Simulation summary

With DFT (r2SCAN), we obtain for WGeSi in Cm (remark: doubtful: it includes the strain energy of another functional's geometry) an enthalpy of formation of -0.07 eV/atom.

Calculations on LuYIn<sub>2</sub> in Fm-3m with MACE-MPA-0 (machine-learned potential) yield an enthalpy of formation of -0.45 eV/atom.